Simulation summary

Q: What does HSE06+D3 give for trigonal PtSnZrSe6 [No. 156] (+3% biaxial strain in the (0001) plane, other dimensions held)?
A: The calculated Eg^dir is 1.320 eV, the E_strained − E_unstrained is 21.38 meV/atom and the mean biaxial stress (tension positive) is 4.317 GPa.

Task: estimate the DFT (PBEsol) result for CuNi5Al2 [I4/mmm].
Answer: heat of formation -0.43 eV/atom

Task: estimate the PET-MAD-S 1.6 (machine-learned potential) result for monoclinic ordered Sc3Sb2Se0.5S0.5 [No. 5] (remark: without LO-TO splitting).
Answer: maximum zone-center phonon frequency (no LO-TO splitting) 246 cm^-1

Task: estimate the WC result for tetragonal MnBeS2 [No. 122] (at 4.5 GPa).
Answer: hole effective mass (harmonic mean over directions) 1.207 m_e and largest local magnetic moment (spin contribution) 3.707 μ_B

Q: What does DFT (PBEsol) give for cubic Co21Mn2B6 [No. 225]?
A: The lattice parameter along the a axis is 10.27 Å, the density is 8.661 g cm⁻³, the ⟨dNN⟩ is 2.081 Å, the shortest Mn nearest-neighbour distance is 2.318 Å and the maximum first-shell Mn–neighbour separation r_max is 2.318 Å.

Q: What does DFT (PBEsol) give for Y3CoZn2Al3 [P-62m]?
A: The heat of formation is -0.49 eV/atom.

Q: What does MS1 give for tetragonal Co8RhPt [No. 83] (+3% biaxial strain in the (001) plane)?
A: The calculated band-gap energy is 0.00 eV.

Task: estimate the MS-PBEl result for Zr2GeSbTe2 [P-4m2].
Answer: density of electronic states g(E) within roughly 0.2 eV on either side of the Fermi level 0.338 states/eV per atom

Q: What does DFT (r2SCAN) give for tetragonal Ni2PtCoGe2 [No. 99] (on the lattice of PdPtNi2Ge2)?
A: The calculated band-gap energy is 0.00 eV.

Q: What does PBEsol+DMFT give for MgCoC4N4Se4 [I-4]?
A: The largest long-lived d-shell local moment in the paramagnetic state is 2.695 μ_B and the largest unscreened (instantaneous) d-shell local moment is 2.770 μ_B.

Q: What does rVV10 give for triclinic C7H8O2Te [No. 2]?
A: The calculated Eg^dir is 1.868 eV.

Q: What does DFT (PBEsol) give for orthorhombic Al2InSc3N6 [No. 38] (+2.4% uniaxial strain along [010])?
A: The calculated Eg^dir is 0.736 eV.